Within ωB97M-V//ωB97X-D3(BJ), gaseous LuI (name: lutetium monoiodide) (remark: more diffuse functions might bind the anion more) is found to have a Lu 5d character of the excess-electron orbital in the relaxed anion of 28 %, an excess-electron MO fraction outside the free atoms' occupied AO shells (optimized anion) of 70 % and an excess-electron orbital RMS radius (optimised anion) of 3.5 Å.